First-principles data

HSE06 hybrid DFT run on InLaS3 (space group Pnma), Zr_La (remark: further charges may be stable) finished: (+1/+2) thermodynamic transition level above the valence band edge = 0.52 eV, (+1/+2) thermodynamic transition level below the conduction band edge = 1.27 eV, (−1/+1) thermodynamic transition level above the valence band edge = 1.51 eV, (−1/+1) thermodynamic transition level below the conduction band edge = 0.29 eV